vdW-DF3-opt2 run on molybdomenite (PbSeO3) finished: magnetic moment per atom = 0.0 Bohr magnetons per atom
r2SCAN+rVV10 run on elpasolite Cs2NaScBr6 [No. 225] finished: magnetic moment per atom = 0.0 Bohr magnetons per atom
r2SCAN+rVV10 run on tetragonal PbTiO3 [No. 99] finished: magnetic moment per atom = 0.0 Bohr magnetons per atom
r2SCAN meta-GGA run on hexagonal Ca5Sb3Cl [No. 193] finished: magnetic moment per atom = 0.0 Bohr magnetons per atom
r2SCAN+rVV10 run on cubic Hf3Mo [No. 225] finished: magnetic moment per atom = 0.0 Bohr magnetons per atom
r2SCAN meta-GGA run on α-NdB3O6 (remark: 4f moments left out) finished: magnetic moment per atom = 0.0 Bohr magnetons per atom
r2SCAN+rVV10 run on tetragonal KLiS [No. 129] finished: magnetic moment per atom = 0.0 Bohr magnetons per atom
r2SCAN meta-GGA run on tetragonal TlAlF4 [No. 140] finished: magnetic moment per atom = 0.0 Bohr magnetons per atom